Calculated properties

* Lu<sub>8</sub>Y<sub>7</sub>FeO<sub>16</sub>(O<sub>2</sub>)<sub>8</sub> (Cm): r²SCAN formation energy -3.07 eV per atom
* Ag<sub>26</sub>HgF<sub>27</sub> (Fm-3m): HSE formation energy -1.06 eV per atom
* AgZn16Si15O48 (P1): r²SCAN formation energy -2.31 eV per atom
* SrBe<sub>2</sub>N<sub>2</sub> (I4/mcm): r²SCAN formation energy -1.22 eV per atom
* HgSbP (P3m1): r²SCAN+rVV10 formation energy 0.12 eV per atom
* Zr<sub>2</sub>CoCuGe<sub>2</sub> (P3m1): r²SCAN formation energy -0.65 eV per atom
* NiLiSbO4 (P4_122, No. 91): HSE formation energy -1.67 eV per atom
* AlV<sub>3</sub>O<sub>9</sub> (C2/c): r²SCAN+rVV10 formation energy -2.66 eV per atom
* Ca<sub>7</sub>HgTa<sub>32</sub>O<sub>88</sub> (P312): r²SCAN formation energy -3.16 eV per atom
* Nb<sub>5</sub>Ge<sub>3</sub> (I4/mcm): r²SCAN formation energy -0.55 eV per atom
* PbPt<sub>2</sub>Te<sub>3</sub> (P-3m1): r²SCAN+rVV10 formation energy -0.43 eV per atom
* cerium oxytelluride (I4/mmm): r²SCAN formation energy -3.21 eV per atom
* gamma′-TiCo<sub>3</sub>: r²SCAN formation energy -0.16 eV per atom
* CaAgZn (C2/m): r²SCAN formation energy -0.30 eV per atom
* SrGeSe2 (P21/c): r²SCAN+rVV10 formation energy -1.25 eV per atom
* SrMg9Ga3 (C2/m): r²SCAN formation energy -0.15 eV per atom